DFT results

According to vdW-DF3-opt1, the (110) surface of HfPd5In4 in P4/mmm (9.4 Å film) (remark: doubtful: it includes the strain energy of another functional's geometry) has a surface energy of 1.1 J m⁻².